Crystal  Symmetry  Theory  N(E) within ~0.2 eV of EF [states/eV per atom]
hexagonal Nb4B2GeSe  No. 187  DFT-PBEsol  0.349